DFT results

According to SevenNet-0 (machine-learned potential), TiV2Sb [P4_2/mmc] has a bulk modulus K of 153 GPa.

According to r2SCAN+rVV10, GeAl2ZrO6 [P-3m1] has a formation energy of -2.7 eV atom⁻¹.

At the r2SCAN level, Sr5SSe4 [I4/mmm] shows a formation energy of -2.4 eV atom⁻¹.

At the HSEsol+SOC level, MgCu2SiSe3Te [Cm] shows a calculated E_g of 1.7 eV.

At the MACE-MPA-0 (machine-learned potential) level, Ca2SnGeSe4 [P2/m] (under biaxial strain of -1.5% in the (001) plane) (remark: without LO-TO splitting) shows a top zone-centre optical mode of 203 1/cm.

According to HISS, Pt3Au2 [P-3m1] has an atomic volume of 16 Å³ per atom.

According to PET-MAD-S 1.6 (machine-learned potential), LiVOsSi [F-43m] has an atomic volume of 12 Å³ per atom.

According to PBEsol, Mg3In [P6_3/mmc] has an electrical resistivity at 300 K of 9 μΩ·cm.

At the PET-OMat-S (machine-learned potential) level, AgCuCdPbSe4 [I-4] (remark: metallic, and in good metals electrons carry most of the heat; the lattice part leaves out scattering by electrons, so may be too high) shows a frequency of the lowest Γ-point optical mode (negative values denote imaginary frequencies) of 35.98 1/cm, an average lattice thermal conductivity at 300 K of 2.089 W m⁻¹ K⁻¹, a lattice contribution to the thermal conductivity normal to the c axis at 300 K of 2.220 W m⁻¹ K⁻¹, a c-axis phonon thermal conductivity κ_ph at T = 300 K of 1.827 W m⁻¹ K⁻¹ and a directionally averaged lattice thermal conductivity at 300 K without isotope scattering of 2.096 W m⁻¹ K⁻¹.

According to rev-vdW-DF2, SnGeSTe [Pm] has a bulk modulus K of 33 GPa.

At the r2SCAN level, Zn3AlO4 [I-42m] shows an ab-plane electron-phonon resistivity at 300 K of 32.24 μΩ·cm, a ρ_ph(300 K) along c of 33.61 μΩ·cm, an electron-phonon coupling strength λ of 0.456 and an electronic mean free path ℓ at 300 K of 8.157 nm.

At the rVV10 level, Zr2TiSnS6Se2 [Cm] (remark: doubtful: the cell and its end members may not have kept one structure) shows an energy of mixing ΔE_mix (reference states: ZrTiS3Se and ZrSnS3Se, both in space group P3m1) of 18.45 meV per atom.